DFT results

polar orthorhombic (Pca21) HfO2 with Sr on 3.12% of the cation sites and compensating vacancies on 1.56% of the O sites, (001) film at 0% biaxial strain, one quasi-random Hf31SrO63 cell, uniform polarization reversal through the tetragonal structure by r2SCAN+rVV10 (remark: this method missed its lab check; the tetragonal structure is distorted; real films switch at far lower fields) → intrinsic coercive field from the maximum slope of the switching path, forward 17.7 MV/cm, intrinsic E$_c$ from the steepest slope of the path (backward) 11.1 MV/cm